Computed values

Within rev-vdW-DF2, Ru(cyclo[C(CH2CH2)CHCHCHCH])(dmpd) adsorbed on Ru(10-11) (dmpd: 2,4-dimethylpentadienyl) is found to have a shortest ruthenium-ruthenium bond from adsorbate to surface of 2.31 Å, a shortest C–Ru bond length between adsorbate and surface of 2.13 Å, a shortest H–Ru bond length between adsorbate and surface of 1.88 Å, a longest Ru–C bond in the adsorbed species of 2.12 Å, a longest C–H bond in the adsorbed species of 1.17 Å and a longest intra-adsorbate C-C bond length of 1.53 Å.